Simulation summary

HfMoGe (Pnma, #62), (001) surface plane by r2SCAN+rVV10 => surface energy σ 2.58 J/m^2
L12 Cu$_{3}$Au (Pm-3m, #221), (111) surface plane by DFT-r2SCAN => WF 4.89 eV
Gd(CN$_{2}$)F (Cmcm, #63) by DFT-HSE06 => theoretical lowest direct bandgap 4.03 eV
orthorhombic perovskite calcium ruthenium trioxide by DFT-r2SCAN => reflectance contrast between polarisations at 633 nm 2 points, avg. imaginary dielectric constant from band-to-band transitions (800–2500 nm) 5.1, average C$_{abs}$/V of a small sphere in water (λ = 700–1350 nm) 17.4 μm² per μm³, average C$_{abs}$/V of a small sphere in water (λ = 400–700 nm) 7.9 μm² per μm³
TiWB2 (Amm2) by DFT-PBEsol => bulk resistivity at room temperature 11.6 micro-ohm cm
C15 MgCu$_{2}$ by r2SCAN+rVV10 => total magnetic moment per atom 0.00 μB per atom
Y3GaO6 (Cmc21) by r2SCAN+rVV10 => D$_{calc}$ 5.46 g/cc, formation energy with respect to competing phases -2 meV/atom, crystal binding energy relative to isolated atoms 6.82 eV atom⁻¹
PtGe2 (Pnnm) by the bands' velocities (r2SCAN, with PBEsol's spin-orbit correction) => ħω_p (r2SCAN, incl. any SOC correction) 3.95 eV
SrGa2O4 (P21/m), (101) surface by DFT-r2SCAN => surface energy σ 0.92 J/m^2
BaCa$_{2}$P$_{2}$ (P-3m1, #164) by r2SCAN+rVV10 => a-axis lattice thermal conductivity at room temperature (r2SCAN, phonon BTE) 4.55 W m⁻¹ K⁻¹, component of the lattice thermal conductivity tensor along b at room temperature (DFT-r2SCAN, BTE) 4.55 W m⁻¹ K⁻¹, lattice thermal conductivity κ$_{L}$ in the c direction at room temperature from the phonon BTE with the r2SCAN functional 3.55 W m⁻¹ K⁻¹, r2SCAN BTE mean free path Λ$_{50}$ at 50% thermal conductivity accumulation at room temperature 46.0 nm, mean κ$_{lat}$ at room temperature with no phonon–isotope scattering (r2SCAN phonon BTE) 4.24 W m⁻¹ K⁻¹, four-phonon scattering rate of heat-carrying phonons normalized to their total rate at room temperature (Boltzmann equation, r2SCAN functional) 6.6 %
Hf$_{3}$SiO$_{8}$ (I-42m, #121) by r2SCAN with the gap of HSE06, with independent particles => film extinction coefficient at 193 nm 0.01, refractive index n of the film at 193 nm 2.50
Cu$_{2}$MgO$_{4}$ (I4$_{1}$/amd, #141), (001) surface plane by r2SCAN+U => surface energy σ 0.80 J/m^2